Calculated properties

Mg2CdSnTe4 (P2/m); DFT (r2SCAN); formation energy: -0.6 eV/atom
orthorhombic Ag2 Ca1 (Imma); optB86b-vdW; density of states within about 0.2 eV of the Fermi level: 0.369 states/eV per atom
CdZn5SSe5 (Pm); DFT (PBEsol); formation energy: -0.7 eV/atom
tetragonal Mo2 W1 (P4/nmm), in the TaMo2 lattice; DFT (r2SCAN); resistivity times mean free path, ρλ (along c): 7.856 10⁻¹⁶ Ω m²
monoclinic Ni1 Pt1 Te4 (C2/m); HSE06+D3(BJ); calculated band gap: 0.0 eV
tetragonal Ag1 Br2 Cl4 Fr2 Y1 (I4/mmm); PET-MAD-S 1.6 (machine-learned potential) (remark: without LO-TO splitting); highest zone-center phonon: 261 cm-1
rocksalt PbTe (Fm-3m), +0.75% [110] uniaxial strain; N12; energy relative to the unstrained cell: 0.240 meV/atom; uniaxial stress, positive in tension: 0.342 GPa
cubic Ag1 Cu3 Mg4 Sb4 (P-43m); PET-OMAD-S (machine-learned potential); volume: 20 Å³/atom
orthorhombic Hg3 S2 Te2 Zn1 (Pmm2), in the Cd3ZnS2Te2 lattice; rSCAN; calculated band gap: 0.0 eV
W2SiC (Imm2); RPA@r²SCAN; energy of mixing from WC and WSi in the P-6m2 structure: 419.2 meV/atom
WMoPt4 (P4/mmm), +1.6% uniaxial strain along [001]; DFT (PBEsol); lowest optical phonon at the zone centre (negative if imaginary): 43.69 cm⁻¹
rhombohedral Cd1 O4 Zn3 (R-3m); hybrid DFT (HSE06); formation energy: -1.3 eV/atom